{"formula": "InGaZnO4 with an amorphous structure", "case": "nearest metal to an H on metal at an O vacancy holding one H (charge -1; with two electrons trapped on metals)", "xc": "LAK on r²SCAN geometries", "remark": "such values missed their lab check; a learned potential made the glass; most sites may ionize in a larger cell; some sites aren't minima in HSE06; some sites include a lasting rearrangement of the glass; most sites are probably less stable than at charge +1", "absolute ⁷¹Ga C_Q (mean of 24 sites where that metal is Ga) [MHz]": 20.5, "smallest magnitude of the ⁷¹Ga quadrupole coupling constant C_Q over 24 sites where the metal is Ga [MHz]": 7.9, "maximum magnitude of C_Q(⁷¹Ga) over 24 such Ga sites [MHz]": 36.4, "1σ variability of the ⁷¹Ga QCC magnitude (C_Q) among 24 Ga sites [MHz]": 7.9, "⁷¹Ga mean absolute C_Q over 13 sites bonded to 3 O and 1 H [MHz]": 20.9, "⁷¹Ga mean absolute C_Q over 10 sites bonded to 4 O and 1 H [MHz]": 20.0}
{"formula": "amorphous-phase GeSe", "case": "reaction Ge-Ge + H2S → Ge-SH + H-Ge of one molecule with one Ge-Ge bond, representative site, bond length 2.72 Å, first shell of attacked Ge: 2 Se + 1 Ge, first shell of leaving Ge: 2 Se + 2 Ge at 114°, 115°, 127° to the bond", "xc": "rev-vdW-DF2 on r²SCAN+rVV10 geometries", "remark": "barely checked against measurements; a learned potential made the glass; probably about 0.2 eV too low, to judge by coupled cluster on molecules; includes a lasting rearrangement of the glass", "transition state energy E_TS (referenced to the free gas and pristine glass) [eV]": 1.10}
{"formula": "alpha-aluminium oxide", "case": "Y_Al–V_O complex, μ_tot(q = 0) = 0 μB, μ_tot(q = -1) = 1 μB", "xc": "HISS", "remark": "such barriers missed their lab check, and real ones can be far lower", "classical barrier for electron capture at charge state 0 (configuration-coordinate diagram) [eV]": 0.04, "non-radiative electron-capture barrier by Marcus theory, starting from charge state 0 [eV]": 0.04}
{"formula": "V solute at the Σ9(114)[1-10] STGB in bcc Mo", "case": "one impurity atom per 0.84 nm²", "xc": "RPBE", "remark": "only its sign in r2SCAN was checked against measurements", "free-surface minus interface segregation energy per solute atom (Rice-Wang, negative = embrittling), with the most stable site on either fracture surface [eV]": 0.07}
{"formula": "amorphous In-Ga-Zn oxide (In:Ga:Zn = 4:1:1)", "case": "In atom (with a share of the trapped electrons; neighbours O at 2.10, 2.19, 2.21, 2.34 and 2.50 Å; nearest metal In at 2.74 Å; 2.72 Å from the defect) at interstitial H (charge -1; as a hydroxyl; nearest metals In at 2.6 Å, In at 2.7 Å, In at 2.7 Å, In at 3.0 Å and In at 3.1 Å)", "xc": "DFT-r2SCAN", "remark": "not checked against measurements; a learned potential made the glass; it may ionize in a larger cell; metals trap two of the electrons, and in HSE06 such forms are almost never as stable as charge +1; without the cell's charged background, about 0.2 eV higher per unit of positive charge; with the core hole its sign may differ", "In 1s binding energy shift in the initial-state approximation, relative to the In mean in the pristine film [eV]": 0.18, "change in the atom's initial-state In 1s binding energy on introducing the defect [eV]": -0.01}
{"formula": "wurtzite InN", "sg": "P63mc", "case": "Y on In's site, neutral, 1e20 defects/cm³, averaged over directions", "xc": "r²SCAN + T-matrix and Boltzmann transport", "remark": "this method missed its lab check", "κ_L reduction at 300 K [%]": 26, "additional thermal resistivity at 300 K [m K/kW]": 3.0}
{"formula": "c-silicon", "case": "Bi_Si–Pt_Si complex, μ_tot(q = +1) = 0 μB, μ_tot(q = 0) = 1 μB", "xc": "DFT-HSE06", "remark": "the spin is unsure; the carrier changes its orbital on the way; such barriers missed their lab check, and real ones can be far lower", "non-radiative electron-capture barrier by Marcus theory, starting from charge state +1 [eV]": 0.22, "Marcus barrier for hole capture in charge state 0 [eV]": 0.12}
{"formula": "Pca21 HfO2 with S replacing 3.12% of the anions", "case": "zero stress, Hf32O62S2 supercell, lowest-energy unconstrained polarization switching path found for 32 formula units", "xc": "DFT-r2SCAN", "remark": "not checked against measurements; the saddle is unconfirmed", "ferroelectric switching energy barrier [meV per formula unit]": 39.8}
{"formula": "gaseous GeBr2", "case": "name: dibromogermylene", "xc": "binary-encounter-Bethe (BEB) theory on Hartree-Fock orbitals with an ωB97M-V threshold", "remark": "this method missed its lab check", "maximum total electron ionization cross section σ_max [Å²]": 11.5}
{"formula": "α-cristobalite SiO2(101) with 4.9 single silanols per nm²", "case": "etch step (*O)SiF2(CH3) + H2O(g) → *OH + SiF2(CH3)(OH)(g) (H2O breaking the last Si-O back bond), 1.63 nm² cell", "xc": "HSE06-D3(BJ)//r²SCAN+rVV10 with a CCSD(T) cluster correction", "remark": "r2SCAN+rVV10 missed its lab check on barriers", "activation energy from the adsorbed state [eV]": 1.74, "saddle-point energy relative to the separated-reactant asymptote [eV]": 1.10, "backward barrier from the surface-bound products [eV]": 1.36}
{"formula": "zinc blende AlN with Sr on 8.33% of the cation sites and Ge on 8.33% of the cation sites", "case": "stress-free, one quasi-random Al40Sr4Ge4N48 cell", "xc": "DFT-r2SCAN", "remark": "not checked against measurements", "a-axis lattice constant [angstrom]": 4.469}
{"formula": "substitutional zinc (Zn_Hf) near the interface in an amorphous HfO2-on-InGaZn4O7 stack, both layers amorphous", "case": "within a-HfO2, 2.5 Å beyond interface 1, first shell of 7 O", "xc": "HISS", "remark": "one site in one model; a metastable level in HSE06; the same calculation in HSE06 missed its lab check", "defect level (+1/0) above E_V of a-InGaZn4O7 [eV]": 1.79, "defect level (0/-1) above E_V of a-InGaZn4O7 [eV]": 2.30, "defect level (-1/-2) above E_V of a-InGaZn4O7 [eV]": 2.17}
{"formula": "Si vacancy with added H near the interface of SiO2 on the polar faces of 4H-SiC", "case": "0.7 Å into the 4H-SiC from its (0001) silicon-face interface with SiO2 (interface 1)", "xc": "DFT-HSE06", "remark": "one site in one model; a metastable level; includes a wider rearrangement of the stack; a broken-symmetry spin state; this method missed its lab check", "ε(+1/0) − E_VBM, 4H-SiC [eV]": 0.57}
{"formula": "gaseous SnMeF3", "case": "name: trifluoro(methyl)tin", "xc": "binary-encounter-Bethe (BEB) theory on G0W0 levels//ωB97X-D3(BJ)", "remark": "not checked against measurements", "electron energy E_max at peak ionization cross section [eV]": 97}
{"formula": "clean (110) surface of tantalum", "case": "C atom (in C2H4; bonded to 2 H and C, and to 2 Ta of the surface; one of 2 alike) of the adsorbed product of the step Et* → CH2=CH2* + H* (earlier: Et is adsorbed alone), θ = 0.81 nm⁻²", "xc": "r²SCAN on r²SCAN+rVV10 geometries", "remark": "the product may have lower forms", "C Bader charge (ground state) [e]": -0.56, "Bader charge on core-ionised C, counting the hole's positive charge [e]": -1.27, "Bader electron gain ΔN of the adsorbate in response to core ionization (overestimates the transferred charge)": 0.66, "range of initial-state C 1s core-level shifts among like atoms (max − min) [eV]": 0.06}
{"formula": "surface reaction N2O* → NO* + N* over Ru(0001) at a Me-amd coverage of 3.1 per nm²", "case": "1.59 nm² cell, Me-amd: N,N'-dimethylacetamidinate", "xc": "harmonic transition-state theory on optB88-vdW//rev-vdW-DF2", "remark": "the same calculation in rev-vdW-DF2 missed its lab check on clean surfaces' barriers", "log10 of the forward rate coefficient in s⁻¹ at 200 °C": 11.2, "log10 of the forward rate coefficient in s⁻¹ at 300 °C": 11.5, "log10 of the forward rate coefficient in s⁻¹ at 400 °C": 11.8, "log10(reaction probability per collision from the gas) at 300 °C, site blocking by the layer ignored": 0.0}